Simulation summary

Calculations on an O atom (bonded to 2 In and 1 Ga at 1.88 to 2.13 Å) in low-density a-InGaZnO4 (ρ = 5.53 g/cm³) (defect-free quenched configuration #4) with r2SCAN with semicore states (remark: such values missed their lab check; a learned potential made the glass) yield a quadrupole coupling C_Q of ¹⁷O of 4.65 MHz.